Calculated properties

formula; symmetry; case; method; defect donor level below the conduction band edge [eV]; acceptor level position above Ev [eV]; depth of the defect's deepest level from the nearer band edge [eV]; ΔE_form(H_i, q = +1) at the VBM [eV]
Cs3BiO; Cm; H_i defect; r2SCAN+rVV10, against HSE06's band edges; 0.98; 0.31; 0.31; 0.56